Relaxed structures from a DFT study of Be on Al's site at the As core of the 90° Shockley partial in AlAs (F-43m)

They can include metastable forms and reference structures, such as a clean host or a free molecule. Learned potentials proposed many of the starting structures, and made any amorphous part.

The defect in the dipole's cell (Al287As288Be, charge -1), relaxed in r2SCAN:
576
Lattice="19.6482 -19.728 0.0167 22.0094 19.728 -0.0284 0 0 16.0645" pbc="T T T"
Al 22.731 -16.023 0.011
As 15.679 -13.556 0.01
Al 18.007 -12.733 0.01
As 10.99 -10.265 0.022
As 17.98 -10.268 0.007
Al 20.305 -9.449 0.005
As 20.345 -6.986 0.006
As 27.232 -7.002 0.002
Al 22.667 -6.159 0.001
Al 29.544 -6.213 0.016
Al 8.611 -6.122 0.017
As 8.517 -3.666 0.018
As 22.806 -3.696 -0.002
As 29.605 -3.75 0.018
Al 3.809 -2.863 0.009
Al 18.218 -2.868 0.001
As 18.589 -0.425 -0.006
Al 1.095 0.416 0.012
Al 7.93 0.404 0.038
As 35.472 2.832 0.008
As 21.201 2.876 -0.004
Al 23.531 3.713 -0.007
Al 37.794 3.708 -0.015
Al 16.69 3.76 -0.001
As 30.654 6.113 0.037
As 16.754 6.201 0.007
As 23.638 6.173 0
Al 19.05 7.004 0.001
Al 25.968 6.988 0.005
Al 32.989 6.972 0.003
As 12.153 9.423 -0.012
As 19.065 9.455 0.006
As 26.001 9.453 0.001
Al 14.45 10.234 0.022
Al 21.364 10.284 -0.003
Al 28.328 10.281 0.012
As 21.32 12.744 -0.009
As 28.299 12.747 -0.006
Al 16.706 13.488 -0.005
Al 23.626 13.568 -0.012
As 23.507 16.027 -0.025
As 3.433 -0.416 0.071
Al 30.64 3.625 0.091
As 14.415 12.679 0.059
Al 31.937 -3.045 0.173
Al 13.98 0.615 0.251
As 32.47 -0.624 0.722
Al 11.654 0.606 1.359
As 34.768 -0.619 1.744
As 12.262 -3.574 1.859
As 28.853 -0.477 1.941
Al 24.385 0.425 1.932
As 10.97 2.932 1.92
As 16.974 -16.843 2.012
Al 19.288 -16.015 2.017
As 19.173 -13.557 2.015
As 26.066 -13.525 1.99
Al 14.478 -12.76 2.019
Al 21.486 -12.736 2.014
As 14.477 -10.277 2.014
As 21.453 -10.276 2.011
As 28.338 -10.277 1.997
Al 30.654 -9.522 2.009
Al 9.83 -9.397 2.034
Al 16.815 -9.446 2.017
Al 23.761 -9.448 2.011
As 30.642 -7.09 2.015
As 16.859 -6.976 2.021
As 23.792 -6.991 2.009
As 9.843 -6.904 2.023
Al 19.199 -6.159 2.014
Al 26.104 -6.185 2.005
Al 12.194 -6.058 1.953
As 5.028 -3.669 2.026
As 19.339 -3.695 2.018
As 26.202 -3.723 2.002
Al 35.139 -3.053 2.011
Al 21.682 -2.86 2.002
Al 28.513 -2.939 2.014
Al 14.707 -2.814 1.986
As 22.032 -0.409 1.987
Al 17.552 0.411 2.033
Al 39.313 0.43 1.967
As 4.226 2.87 1.999
As 17.771 2.872 2.008
As 24.701 2.877 1.992
Al 34.195 3.584 2.018
Al 20.074 3.705 2.009
Al 27.068 3.677 2
Al 6.49 3.755 1.963
Al 13.236 3.796 1.97
As 27.145 6.149 2.009
As 34.149 6.084 2.003
As 13.296 6.231 2.005
As 20.18 6.165 2.01
Al 8.715 7.011 1.957
Al 15.602 6.994 2.013
Al 22.489 7 2.009
Al 29.49 6.961 2.049
As 15.607 9.438 2.028
As 29.517 9.449 2.021
As 22.521 9.463 2.008
Al 17.903 10.256 2.014
Al 24.838 10.291 2.008
As 17.86 12.708 2.013
As 24.808 12.756 2
Al 20.149 13.548 2
Al 27.13 13.595 2.004
As 20.024 16.007 1.98
Al 22.313 16.848 1.98
As 21.983 19.304 1.984
Al 32.934 -6.304 2.119
Al 7.355 -2.79 2.059
As 15.277 -0.42 2.064
Al 4.641 0.424 2.054
As 32.88 -3.869 2.249
As 7.022 -0.342 2.178
As 31.767 2.776 2.151
Al 31.09 0.396 2.465
As 11.798 -0.387 3.676
Al 11.204 -2.758 3.928
As 38.109 -0.424 3.917
Al 27.713 0.411 3.898
Al 35.727 0.411 3.88
Al 9.867 3.784 3.95
As 20.441 -16.851 4.023
Al 22.743 -16.024 4.027
As 15.677 -13.566 4.022
As 22.63 -13.567 4.022
Al 18.005 -12.74 4.022
Al 24.929 -12.742 4.015
As 10.993 -10.273 4.035
As 17.981 -10.277 4.02
As 24.886 -10.291 4.016
Al 20.305 -9.455 4.019
Al 27.191 -9.494 4.009
Al 13.318 -9.399 4.014
As 27.188 -7.055 4.016
As 20.347 -6.993 4.018
As 13.34 -6.908 3.994
Al 29.506 -6.341 4.026
Al 22.665 -6.162 4.015
Al 15.701 -6.121 4.027
Al 8.684 -6.005 4.034
As 29.492 -3.921 4.013
As 36.274 -3.773 4.046
As 15.809 -3.654 4.036
As 22.794 -3.702 4.012
As 8.714 -3.489 4.038
Al 3.786 -2.873 4.024
Al 18.195 -2.851 4.024
Al 25.114 -2.88 4.008
As 3.44 -0.42 4.016
As 25.409 -0.423 3.978
Al 1.119 0.421 3.997
Al 14.095 0.393 4.038
Al 20.929 0.421 4.027
As 28.218 2.839 4.033
As 14.326 2.865 3.965
As 21.215 2.876 4.013
As 35.449 2.857 4.007
As 7.565 3.013 3.997
Al 16.624 3.691 4.007
Al 23.545 3.709 4.005
Al 37.791 3.699 3.986
As 9.858 6.229 3.96
As 16.72 6.151 4.02
As 23.652 6.175 4.011
Al 12.156 7.017 4.008
Al 19.024 6.974 4.016
Al 25.982 7 4.014
Al 32.992 6.962 4.019
As 19.05 9.431 4.018
As 12.149 9.452 4.018
As 26.024 9.474 4.012
Al 14.462 10.211 4.048
Al 21.351 10.27 4.015
Al 28.355 10.321 4.021
As 21.31 12.731 4.008
As 28.36 12.809 4.007
Al 16.715 13.498 4.032
Al 23.616 13.559 4.005
As 23.489 16.017 3.992
Al 18.869 16.848 3.984
As 18.586 -0.409 4.08
Al 30.627 3.622 4.149
As 30.65 6.108 4.081
As 14.442 12.645 4.091
Al 31.706 -3.052 4.268
Al 8.046 0.614 4.271
As 31.194 -0.629 4.798
Al 10.368 0.604 5.382
As 28.884 -0.622 5.781
As 34.805 -0.486 5.924
Al 39.294 0.418 5.935
As 10.981 2.937 5.937
As 16.955 -16.853 6.024
Al 19.276 -16.026 6.03
As 19.165 -13.565 6.032
As 26.064 -13.525 6.038
Al 14.512 -12.722 6.031
Al 21.48 -12.744 6.031
As 14.493 -10.25 6.019
As 21.445 -10.284 6.029
As 28.339 -10.277 6.019
Al 23.753 -9.458 6.023
Al 30.649 -9.501 6.046
Al 9.83 -9.401 6.042
Al 16.828 -9.438 6.027
As 16.872 -6.976 6.022
As 23.778 -7.004 6.026
As 9.842 -6.908 6.038
Al 19.208 -6.159 6.026
Al 26.091 -6.214 6.028
Al 12.191 -6.058 6.022
As 26.166 -3.762 6.025
As 5.005 -3.7 6.023
As 19.349 -3.701 6.022
As 12.252 -3.571 6.023
Al 28.479 -3.044 6.018
Al 35.116 -2.954 6.042
Al 21.69 -2.866 6.025
Al 7.319 -2.807 6.029
As 22.047 -0.418 6.029
Al 24.367 0.436 6.008
As 4.216 2.875 6.025
As 17.747 2.868 6.019
As 24.686 2.887 6.021
Al 13.268 3.727 5.981
Al 20.064 3.694 6.016
Al 27.04 3.702 6.022
Al 6.49 3.755 6.03
As 13.291 6.179 6.003
As 20.173 6.157 6.022
As 27.136 6.168 6.029
As 34.196 6.161 6.026
Al 8.718 7.007 5.981
Al 15.592 6.977 6.032
Al 22.486 6.989 6.018
As 22.517 9.452 6.02
As 29.512 9.464 6.036
Al 17.903 10.24 6.029
Al 24.835 10.277 6.019
As 17.87 12.69 6.03
As 24.798 12.74 6.011
Al 20.151 13.553 6.016
Al 27.118 13.573 6.009
As 20.026 16.017 6
Al 22.316 16.856 5.999
As 21.999 19.316 5.973
As 30.641 -7.064 6.057
Al 32.944 -6.296 6.116
Al 14.668 -2.792 6.063
As 6.748 -0.408 6.103
Al 4.473 0.414 6.062
Al 17.384 0.42 6.073
Al 34.273 3.693 6.052
Al 29.479 6.982 6.067
As 15.604 9.425 6.057
As 32.898 -3.858 6.212
As 14.997 -0.346 6.186
As 31.943 2.829 6.173
Al 32.592 0.444 6.497
As 10.222 -0.404 7.682
Al 10.838 -2.783 7.936
Al 27.96 0.411 7.927
Al 35.953 0.391 7.89
As 20.431 -16.854 8.04
Al 22.731 -16.023 8.044
As 15.679 -13.557 8.043
As 22.633 -13.561 8.04
Al 18.007 -12.733 8.043
Al 24.924 -12.699 8.032
As 17.98 -10.269 8.04
As 24.899 -10.25 8.033
Al 27.212 -9.453 8.028
Al 13.326 -9.425 8.032
Al 20.305 -9.449 8.038
As 13.369 -6.952 8.009
As 20.345 -6.986 8.039
As 27.233 -7.001 8.037
Al 22.667 -6.159 8.037
Al 8.611 -6.122 8.049
Al 15.721 -6.146 8.032
As 36.255 -3.795 8.041
As 8.517 -3.666 8.05
As 15.856 -3.689 8.028
As 22.808 -3.695 8.036
Al 3.809 -2.863 8.041
Al 18.218 -2.868 8.033
Al 25.139 -2.868 8.037
As 18.589 -0.425 8.027
As 25.572 -0.419 7.957
As 38.259 -0.435 7.974
Al 1.096 0.416 8.045
Al 20.909 0.423 8.016
As 35.47 2.83 8.043
As 7.629 2.879 8.011
As 21.201 2.876 8.028
As 28.249 2.856 8.007
As 14.406 3.014 8.016
Al 23.531 3.713 8.027
Al 37.794 3.707 8.018
Al 9.885 3.768 7.952
Al 16.69 3.759 8.031
As 9.855 6.211 7.984
As 16.754 6.201 8.04
As 23.638 6.173 8.032
Al 12.161 6.986 8.012
Al 19.05 7.004 8.033
Al 25.968 6.989 8.039
Al 32.989 6.973 8.038
As 12.154 9.424 8.025
As 19.065 9.455 8.039
As 26.001 9.453 8.033
Al 21.364 10.284 8.029
Al 28.328 10.281 8.044
As 21.32 12.744 8.025
As 28.299 12.747 8.026
Al 16.707 13.487 8.031
Al 23.626 13.568 8.021
As 23.507 16.027 8.008
Al 18.862 16.826 8.015
As 10.99 -10.264 8.055
Al 29.546 -6.212 8.066
As 29.611 -3.747 8.062
As 3.433 -0.416 8.103
Al 7.93 0.404 8.07
Al 30.643 3.624 8.14
As 30.654 6.112 8.073
Al 14.451 10.233 8.067
As 14.416 12.678 8.124
Al 31.938 -3.047 8.32
Al 13.98 0.615 8.283
As 32.474 -0.616 8.778
Al 11.654 0.606 9.391
As 34.775 -0.63 9.78
As 12.261 -3.574 9.891
As 16.975 -16.843 10.045
Al 19.288 -16.015 10.049
As 19.174 -13.557 10.048
As 26.067 -13.524 10.023
Al 21.487 -12.735 10.046
As 14.477 -10.277 10.046
As 21.455 -10.276 10.044
As 28.341 -10.274 10.03
Al 30.655 -9.51 10.045
Al 16.815 -9.446 10.049
Al 23.763 -9.446 10.045
As 23.796 -6.99 10.043
Al 19.199 -6.158 10.047
Al 26.108 -6.181 10.045
Al 12.194 -6.058 9.985
As 26.226 -3.722 10.043
Al 21.682 -2.86 10.038
Al 14.707 -2.814 10.018
As 28.869 -0.487 9.979
As 22.033 -0.409 10.02
Al 24.388 0.425 9.972
Al 39.313 0.43 10.002
As 4.226 2.871 10.031
As 10.97 2.932 9.953
As 17.771 2.871 10.04
As 24.701 2.877 10.025
Al 20.074 3.706 10.041
Al 27.069 3.677 10.038
Al 6.49 3.757 9.995
Al 13.236 3.796 10.003
As 27.144 6.15 10.042
As 34.149 6.082 10.036
As 13.296 6.231 10.038
As 20.18 6.165 10.042
Al 8.716 7.015 9.99
Al 15.603 6.993 10.048
Al 22.489 7 10.041
As 22.521 9.463 10.04
Al 17.903 10.257 10.048
Al 24.838 10.291 10.04
As 17.86 12.708 10.049
As 24.808 12.756 10.033
Al 20.148 13.547 10.034
Al 27.13 13.595 10.036
As 20.03 16.006 10.019
Al 22.316 16.849 10.014
As 21.984 19.304 10.016
Al 14.477 -12.761 10.053
Al 9.829 -9.397 10.067
As 30.647 -7.082 10.057
As 16.859 -6.976 10.053
As 9.842 -6.903 10.055
As 5.028 -3.669 10.058
As 19.338 -3.695 10.051
Al 35.078 -3.077 10.067
Al 28.552 -2.958 10.103
Al 7.355 -2.79 10.091
As 15.276 -0.42 10.096
Al 4.641 0.424 10.086
Al 17.552 0.41 10.065
Al 34.188 3.581 10.056
Al 29.49 6.962 10.083
As 15.609 9.435 10.067
As 29.516 9.45 10.053
Al 32.922 -6.234 10.17
As 7.022 -0.342 10.211
As 31.768 2.762 10.191
As 32.812 -3.818 10.422
Al 31.104 0.368 10.558
As 11.798 -0.387 11.708
As 38.109 -0.424 11.95
Al 27.733 0.399 11.94
Al 35.724 0.406 11.914
Al 24.932 -12.737 12.047
As 24.893 -10.285 12.048
Al 27.198 -9.48 12.041
Al 13.317 -9.399 12.047
As 20.347 -6.993 12.05
As 27.204 -7.041 12.049
As 13.34 -6.908 12.026
Al 22.666 -6.161 12.048
As 22.798 -3.702 12.043
Al 25.122 -2.883 12.04
Al 11.204 -2.758 11.961
As 3.44 -0.42 12.048
As 25.42 -0.425 12.011
Al 1.119 0.422 12.03
As 14.326 2.865 11.997
As 21.215 2.876 12.045
As 35.45 2.855 12.039
As 7.565 3.014 12.029
Al 16.624 3.689 12.039
Al 23.545 3.709 12.037
Al 37.789 3.698 12.018
Al 9.867 3.785 11.982
As 9.859 6.23 11.992
As 23.652 6.175 12.044
Al 12.156 7.019 12.04
Al 19.024 6.974 12.048
Al 25.982 7.001 12.047
As 26.024 9.475 12.045
Al 21.352 10.27 12.047
As 21.311 12.73 12.041
As 28.36 12.81 12.04
Al 23.616 13.559 12.037
As 23.493 16.017 12.025
Al 18.862 16.847 12.016
As 20.442 -16.85 12.055
Al 22.744 -16.022 12.059
As 15.677 -13.566 12.055
As 22.632 -13.565 12.054
Al 18.004 -12.74 12.054
As 10.992 -10.273 12.067
As 17.981 -10.277 12.053
Al 20.305 -9.454 12.051
Al 29.515 -6.279 12.059
Al 15.701 -6.121 12.059
Al 8.684 -6.004 12.067
As 29.643 -3.876 12.057
As 36.27 -3.772 12.08
As 15.807 -3.654 12.068
As 8.714 -3.488 12.071
Al 3.788 -2.872 12.056
Al 18.193 -2.851 12.056
As 18.586 -0.409 12.112
Al 14.095 0.393 12.07
Al 20.929 0.421 12.06
As 28.219 2.835 12.066
As 16.722 6.149 12.053
As 30.65 6.108 12.113
Al 32.991 6.961 12.051
As 19.052 9.431 12.051
As 12.149 9.453 12.05
Al 14.458 10.224 12.079
Al 28.355 10.322 12.053
As 14.433 12.654 12.123
Al 16.705 13.503 12.065
Al 30.627 3.621 12.18
Be 31.677 -3.059 12.319
Al 8.046 0.614 12.304
As 31.23 -0.772 12.817
Al 10.367 0.604 13.414
As 28.919 -0.633 13.809
Al 28.507 -3.056 14.004
As 34.805 -0.486 13.958
Al 24.37 0.435 14.036
Al 39.292 0.418 13.966
As 10.981 2.936 13.968
Al 13.268 3.727 14.013
Al 20.064 3.694 14.048
As 13.291 6.179 14.034
Al 8.718 7.009 14.012
As 24.799 12.74 14.044
Al 20.149 13.553 14.047
Al 27.118 13.573 14.042
As 20.029 16.016 14.027
Al 22.317 16.856 14.03
As 21.999 19.316 14.005
As 16.955 -16.853 14.056
Al 19.276 -16.026 14.062
As 19.165 -13.565 14.064
As 26.064 -13.524 14.069
Al 14.51 -12.724 14.063
Al 21.48 -12.744 14.063
As 14.492 -10.252 14.051
As 21.446 -10.284 14.061
As 28.341 -10.275 14.05
Al 23.755 -9.457 14.053
Al 30.649 -9.492 14.075
Al 9.83 -9.4 14.074
Al 16.827 -9.439 14.059
As 30.643 -7.061 14.081
As 16.871 -6.976 14.054
As 23.78 -7.003 14.057
As 9.842 -6.907 14.071
Al 19.208 -6.159 14.057
Al 26.093 -6.211 14.053
Al 32.929 -6.233 14.131
Al 12.191 -6.058 14.055
As 26.183 -3.762 14.051
As 32.816 -3.805 14.104
As 5.005 -3.7 14.056
As 19.347 -3.701 14.053
As 12.252 -3.571 14.055
Al 35.055 -2.966 14.051
Al 21.688 -2.866 14.053
Al 7.32 -2.807 14.062
Al 14.668 -2.792 14.095
As 6.747 -0.408 14.135
As 22.048 -0.418 14.06
Al 4.473 0.414 14.095
Al 17.384 0.419 14.105
As 4.217 2.876 14.057
As 17.747 2.867 14.052
As 24.686 2.887 14.052
Al 27.041 3.701 14.05
Al 34.266 3.686 14.081
Al 6.49 3.756 14.062
As 20.173 6.157 14.055
As 27.136 6.167 14.061
As 34.195 6.156 14.057
Al 15.592 6.977 14.062
Al 22.486 6.989 14.051
Al 29.478 6.984 14.096
As 15.604 9.423 14.083
As 22.518 9.452 14.053
As 29.512 9.465 14.068
Al 17.903 10.241 14.06
Al 24.835 10.278 14.052
As 17.869 12.69 14.06
As 14.997 -0.347 14.218
As 31.939 2.816 14.198
Al 32.564 0.416 14.473
As 10.222 -0.404 15.714
Al 27.967 0.403 15.926
Al 35.95 0.394 15.913
As 13.369 -6.952 16.041
As 36.249 -3.794 16.039
Al 25.135 -2.867 16.049
Al 10.838 -2.783 15.969
As 25.574 -0.419 15.986
As 38.257 -0.435 16.006
Al 20.909 0.423 16.046
As 7.629 2.879 16.043
As 28.248 2.852 16.036
As 14.406 3.015 16.048
Al 9.884 3.768 15.983
As 9.855 6.211 16.015
Al 12.161 6.985 16.043
Al 18.858 16.826 16.033
As 20.431 -16.854 16.073
As 22.633 -13.561 16.072
Al 24.923 -12.7 16.063
As 24.899 -10.251 16.064
Al 27.211 -9.454 16.057
Al 13.326 -9.425 16.064
Al 15.721 -6.146 16.064
As 15.856 -3.689 16.06
